Simulation summary

An O atom (bonded to 2 In, 1 Ga and 1 Zn; to 2 In and 1 Ga without the defect; 3.35 Å from the defect) at interstitial H (charge +1; as a hydroxyl; nearest metals Zn at 2.4 Å, Zn at 2.5 Å, In at 2.7 Å, Ga at 2.7 Å and Zn at 2.8 Å) in amorphous InGaZnO4 (cooled at 3 K/ps) was studied in HSE06 on r2SCAN geometries (remark: such values missed their lab check; a learned potential made the glass; includes a lasting rearrangement of the glass), where its quadrupole coupling C_Q of ¹⁷O equals -2.93 MHz.